FeVSi2O6 (space group Pna21) | r2SCAN+U | formation energy with respect to competing phases 39 meV/atom
hexagonal Be$_2$TiN$_2$ (space group P6$_3$/mmc) | DFT-r2SCAN | G 218 GPa | modulus of elasticity 505 GPa
hexagonal Ta$_2$InC (space group P6$_3$/mmc) | DFT-r2SCAN | cell volume per atom 16.0 Å3/atom
tetragonal MnRhAl$_2$ (space group I4/mmm) | DFT-r2SCAN | magnetization M 0.00 μ_B/atom
rhombohedral Ca$_2$Ag$_{17}$ (space group R$\bar{3}$m) | DFT-r2SCAN | bulk modulus B$_0$ 84 GPa
tetragonal CsRu$_2$P$_2$ (space group I4/mmm) | DFT-r2SCAN | volumetric mass density 5.74 g/cm^3 | formation energy with respect to competing phases -94 meV/atom | cohesive energy of the solid 4.75 eV/atom | DOS at E$_F$ 0.45 per eV per atom
monoclinic Ca$_2$Ag$_2$Bi$_2$Ge$_2$(OH)$_2$Se$_7$ (space group P2$_1$/m) | r2SCAN+rVV10 | volumetric mass density 6.13 g/cm^3 | cohesive energy of the solid 3.70 eV/atom
monoclinic SrAl$_2$O$_4$ (space group C2) | DFT-r2SCAN | magnetization M 0.00 μ_B/atom
LiTiSiO4 (space group C2221), no spin | DFT-HSE06 | calculated minimum direct band gap 1.72 eV | volumetric mass density 3.75 g/cm^3
NbCoSn half-Heusler(100) slab, spin-restricted | DFT-r2SCAN | γ$_{surf}$ 2.44 J/m²
Be13C5N2 (space group P4/mmm) | r2SCANh | calculated minimum direct band gap 2.52 eV | volumetric mass density 2.36 g/cm^3 | formation energy with respect to competing phases 39 meV/atom
orthorhombic BiF$_3$(011) slab | DFT-r2SCAN | valence band maximum below the vacuum level 7.46 eV
orthorhombic PrNdF$_6$ (space group Pmc2$_1$) | DFT-r2SCAN (remark: 4f moments left out) | magnetization M 0.00 μ_B/atom
hexagonal Ca$_5$Cu$_2$Ga$_2$As$_4$S$_2$ (space group P6$_3$mc) | r2SCAN+rVV10 | lowest formation energy of an A$_B$ + B$_A$ antisite defect pair 1.63 eV
rhombohedral Sc$_8$Hf$_6$N$_9$ (space group R$\bar{3}$m) | DFT-r2SCAN | cell volume per atom 13.9 Å3/atom
cubic BaPd$_3$S (space group Pm$\bar{3}$m) | DFT-r2SCAN | magnetization M 0.00 μ_B/atom